compound & symmetry & case & theory & remark & result \\
\hline
Cs2AgBiCl6(1 0 0) slab & No. 87 & 7.5 Å slab & DFT (r2SCAN) & doubtful: it includes the strain energy of another functional's geometry & surface energy γ 0.26 J m⁻² \\
Fr2AgAuCl6 & No. 139 & neutral chlorine vacancy (next to 1 Ag), 30-site supercell, all Δμ = 0 relative to the elemental phases & DFT (r2SCAN) & - & defect formation energy 1.82 eV \\
MgCdS2 & No. 115 & copper dopant on a magnesium site, substituted fraction x = 1/8 & hybrid DFT (HSE06) & - & lattice constant a 4.104 Å; lattice parameter c 5.636 Å; doped-site bond distance d_avg, averaged over the 4 nearest neighbours 2.338 Å; relative change in volume per atom -1.290 % \\
Ta5Mo & No. 164 & manganese dopant on a molybdenum site, substituted fraction x = 1/6 & DFT (r2SCAN) & - & lattice constant a 4.623 Å; lattice parameter c 5.664 Å; doped-site bond distance d_avg, averaged over the 8 nearest neighbours 2.772 Å; relative change in volume per atom -0.749 % \\
Ag2AlTe3 & Cc & (010) surface, 6.6 Å film & DFT (r2SCAN) & - & electron work function 5.74 eV \\
Ca3Ga2P4 & No. 15 & - & DFT (r2SCAN) & - & E_form -1.04 eV per atom \\
Sc2In2GaN5(0 1 0) slab & No. 71 & 9.1 Å slab & BEEF-vdW & - & ionization potential (IP) 4.42 eV \\
InVO4-I & - & gold dopant on an indium site (site 1 of 2), substituted fraction x = 1/4 & r2SCAN+D3(BJ) & - & energy of substitution 6.11 eV \\